Calculated properties

Q: What does rev-vdW-DF2 give for an ordered monolayer of the carboxylic acid C7HF5O2 (R-COOH → RCOO* + H*, R = pentafluorophenyl, H* on a surface anion) on clean wurtzite ZnO(101̄0) (2.98 molecules per nm², 1 per cell) (remark: this kind of calculation missed its lab check; such tilts were far too large)?
A: The tilt angle of the tails relative to the surface normal is 43 degrees.

Task: estimate the rev-vdW-DF2 result for an ordered monolayer of the carboxylic acid C13H23F3O2 (R-COOH → RCOO* + ½ H2, R = 12,12,12-trifluorododecyl) on bare Co(0001) (4.76 molecules per nm², 1 per cell) (remark: this kind of calculation missed its lab check; such tilts were far too large).
Answer: tilt angle of the tails relative to the surface normal 33 degrees

Task: estimate the rev-vdW-DF2 result for an ordered monolayer of the phosphonic acid C12H27O3P (R-PO(OH)2 → RPO3H* + ½ H2, R = dodecyl) on bare ZrN(100) (3.18 molecules per nm², 1 per cell) (remark: this kind of calculation missed its lab check; such tilts were far too large).
Answer: tilt angle of the tails relative to the surface normal 54 degrees

Q: What does rev-vdW-DF2 give for an ordered monolayer of the sulfonic acid C12H26O3S (R-SO3H → RSO3* + ½ H2, R = dodecyl) on bare Al(111) (4.84 molecules per nm², 1 per cell) (remark: this kind of calculation missed its lab check; such tilts were far too large)?
A: The tilt angle of the tails relative to the surface normal is 36 degrees.

Task: estimate the rev-vdW-DF2 result for an ordered monolayer of the amine C8H19N (R-NH2 → RNH2*, R = octyl) on bare AlN(10-10) (3.24 molecules per nm², 1 per cell) (remark: this kind of calculation missed its lab check; such tilts were far too large; protons moved, so the layer isn't quite the equation's product).
Answer: tilt angle of the tails relative to the surface normal 55 degrees

Q: What does rev-vdW-DF2 give for an ordered monolayer of the sulfonic acid C8H18O3S (R-SO3H → RSO3* + H*, R = octyl, H* on a surface anion) on bare tetragonal SrTiO3(001), TiO2-ended (3.3 molecules per nm², 1 per cell) (remark: this kind of calculation missed its lab check; such tilts were far too large)?
A: The tilt angle of the tails relative to the surface normal is 56 degrees.

Task: estimate the rev-vdW-DF2 result for an ordered monolayer of the carboxylic acid C13H23F3O2 (R-COOH → RCOO* + ½ H2, R = 12,12,12-trifluorododecyl) on unmodified RuAl (110) surface (3.99 molecules per nm², 1 per cell) (remark: this kind of calculation missed its lab check; r2SCAN+rVV10's magnetism here may be an artefact; such tilts were far too large).
Answer: tilt angle of the tails relative to the surface normal 42 degrees

Q: What does rev-vdW-DF2 give for an ordered monolayer of the thiol C11H25NS (R-SH → RS* + ½ H2, R = 11-aminoundecyl) on (110) face of bare tungsten (3.54 molecules per nm², 1 per cell) (remark: this kind of calculation missed its lab check; such tilts were far too large)?
A: The tilt angle of the tails relative to the surface normal is 50 degrees.